At the rev-vdW-DF2//r2SCAN+rVV10 level, the ligand transfer F* + Zn(acac)2 → acac* + ZnF(acac), which hands acac to a top Zn atom (originally bonded to 4 F and 1 O) on fluorinated wurtzite ZnO(101̄0) with 11.9 F/nm² (1.34 nm² cell) (remark: r2SCAN+rVV10 missed its lab check on barriers; a higher saddle may lie on the way; a lower path may exist; a more strongly bound state lies off this path; the saddle may be that of another motion; the surface is metastable, as it has a lower form) shows an overall barrier height with desorption, max(Ej − Ei) for state j after state i of 1.46 eV.